Computed values

At the r2SCAN level, B$_{5}$N$_{4}$As [No. 44] shows an a-axis length of 2.728 Å, a unit-cell edge length b of 13.81 Å and a unit-cell parameter c of 3.842 Å.
According to r2SCAN, As substituting for Ge (next to 4 Ge) in Ge3Si [Pmm2] (1 in 24) has an a-axis length of 3.952 Å, a unit-cell edge length b of 6.523 Å, a unit-cell parameter c of 6.873 Å, a ⟨d⟩ from the doped site to its 4 NNs of 2.503 Å and a change in cell volume per atom of 0.490 %.
According to r2SCAN, Al$_{4}$Cd$_{3}$PtSr$_{2}$ [No. 115] (remark: doubtful: the k-mesh, or the interpolation on it, may be too coarse) has an a-axis length of 4.523 Å and a unit-cell parameter c of 11.19 Å.
According to r2SCAN, Pb$_{4}$Mg$_{3}$Se$_{7}$ [No. 12] has an a-axis length of 18.08 Å, a unit-cell edge length b of 4.173 Å and a unit-cell parameter c of 10.43 Å.